Calculated properties

B5Bi2As2Sb (R3m) (-1% biaxial strain in the (0001) plane) was studied in B1WC, where its calculated band gap equals 1.07 eV.
AuInTe4 (C2/m) (+3% biaxial strain in the (001) plane) was studied in HSE06, where its calculated band gap equals 0.00 eV.
CsNO₂ (C2) was studied in r²SCAN, where its calculated band gap equals 2.90 eV.
AlInGa₂N₂As₂ (Pm) was studied in r²SCAN, where its calculated band gap equals 0.19 eV.
Measurements on AgInSnSe4 (tetragonal) find a band gap of 0.94 eV. AgInSnSe₄ (I-4) was studied in HSE06, where its calculated band gap equals 1.69 eV.
Within HSE06, ordered Sc₀.₇₅Al₀.₂₅N (Pm-3m) ([001] axis strained uniaxially by -0.75%) is found to have a calculated band gap of 1.42 eV.
Measurements on YVO4 (I41/amd) find a band gap of 3.5 eV (host of activated phosphor). scheelite-type YVO₄ was studied in HSE12, where its calculated band gap equals 4.92 eV.
Mg3ZnO4 (Imm2) (at 8 GPa) was studied in DSH, where its calculated band gap equals 6.22 eV.